First-principles data

Task: estimate the RPBE//rev-vdW-DF2 result for Si2Cl6 decomposition (Si2Cl6* → 2 SiCl3*) on Si-terminated Mo3Si(110) predosed with 3.0 CO per nm² (1.35 nm² cell) (remark: DFT didn't follow the whole path; the reactant is unbound in this method, so this means little).
Answer: reaction barrier measured from the adsorbed reactant 1.49 eV